compound, space group, functional, remark, result
SrLa2MnO6, P21/c, r2SCAN+U, -, formation energy per atom -3.12 eV/atom
Ti2Mn3Fe, R-3m, r2SCAN, -, magnetic moment 0.90 Bohr magnetons per atom
BaAgC, C2/m, "PET-MAD, harmonic, on a structure that the potential relaxed and DFT didn't", -, "minimum optical mode frequency at Γ from a machine-learning force field (MLFF, imaginary modes negative) 8 1/cm; MLIP highest zone-center phonon frequency without the non-analytical correction 1344 1/cm; MLIP-predicted frequency of the softest cell-doubling mode (negative for an unstable mode) 4 1/cm; imaginary soft-mode frequency from an ML potential (most negative value, 0 if none) 0 1/cm; highest phonon frequency from a machine-learned interatomic potential 1417 1/cm; mean phonon frequency ⟨ω⟩ (MLIP) 317 1/cm"
NiPd3Se, P21, r2SCAN, the magnetic order is undecided, largest atom-resolved magnetic moment 0.09 μ_B; μ_0M_s 0.02 T; abs((N_↑ − N_↓)/(N_↑ + N_↓)) at E_F 4 %; min(E_non-FM) − E_FM 0.0 meV per magnetic atom
Bi2PN, P21, r2SCAN+rVV10, -, formation energy per atom -0.02 eV/atom
SiN2O7, P-1, r2SCAN+rVV10, -, formation energy per atom -1.04 eV/atom
Cr3Zn2N, P4132, PBEsol, -, largest atom-resolved magnetic moment 1.17 μ_B; μ_0M_s 0.00 T; abs((N_↑ − N_↓)/(N_↑ + N_↓)) at E_F 5 %; min(E_non-FM) − E_FM -16 meV per magnetic atom
Ag2Pd3Se4, P21/c, r2SCAN, -, ρ_calc 8.04 g/cc; atomization energy per atom 3.45 eV/atom; total DOS at the Fermi energy 0.069 per eV per atom